DFT results

Formula, Space group, Method, Result
KCeN4H8, C2/c, r2SCAN, "electrons per atom (filled shells, K 3p) 5.9; band centre from the valence band top (filled shells, K 3p) -15.28 eV; electrons per atom (filled shells, Ce 5d) 1.2; band centre from the valence band top (filled shells, Ce 5d) -4.85 eV; electrons per atom (filled shells, Ce 4f) 1.2; band centre from the valence band top (filled shells, Ce 4f) -0.37 eV"
Pd5Pt2Au, C2/m, r2SCAN, volume 15 Å³ per atom